DFT results

r2SCAN+rVV10 with HSE06 band edges run on Fm-3m NaI(100) on Fd-3m Si(100), fit 4 finished: valence offset (film less substrate) = -2.31 eV, conduction offset (film less substrate) = 1.04 eV
r2SCAN+rVV10 with HSE06 band edges run on ZrS2(0001) (P-3m1) on a CuGaS2(101) (I-42d) substrate finished: valence offset (film less substrate) = -0.747 eV, conduction offset (film less substrate) = -1.26 eV
r2SCAN+rVV10 with HSE06 band edges run on Mg4Ta2O9(0001) (P-3c1) on a Sb2Te3(0001) (R-3m) substrate finished: valence offset (film less substrate) = -0.882 eV, conduction offset (film less substrate) = 4.79 eV
r2SCAN+rVV10 with HSE06 band edges run on Fm-3m ZrO2(110) on P-4m2 AlGaAs2(100) [zincblende (110)] finished: valence offset (film less substrate) = -3.58 eV, conduction offset (film less substrate) = -0.339 eV